Computed values

Crystal; Case; Functional; Remark; Log10 of the rate of crossing the barrier in s⁻¹ (from the gas at 1 Torr, per free site, 250 °C); Log10 of the rate of crossing the barrier in s⁻¹ (from the gas at 1 Torr, per free site, 600 °C); Log10 of the rate constant of crossing the barrier in s⁻¹ (from the adsorbed state, 25 °C); Log10 of the rate constant of crossing the barrier in s⁻¹ (from the adsorbed state, 250 °C); Log10 of the rate constant of crossing the barrier in s⁻¹ (from the adsorbed state, 600 °C)
α-cristobalite SiO2 cut along the (101) plane and hydroxylated to 4.9 Q³ Si–OH groups per nm²; etch step (*O)3Si(NH2) + HCl(g) → (*O)3SiCl + NH3(g) (HCl replacing NH2), 1.63 nm² surface cell; transition-state theory on r²SCAN+rVV10; "this method missed its lab check on barriers; a higher saddle may lie on the way; the saddle covers only a later part of the step"; 2.1; 2.4; -0.1; 5.7; 8.9